First-principles data

- Sn occupying Cu sites at the (211) twin boundary of θ-CuAl2, X_Cu substitutional at the GB, distance to GB plane 0.5 Å, one X atom per 0.74 nm²: DFT-r2SCAN (remark: not checked against measurements; a lower, rearranged form isn't counted) segregation energy relative to a substitutional site in bulk CuAl2 (negative = favorable segregation) -0.31 eV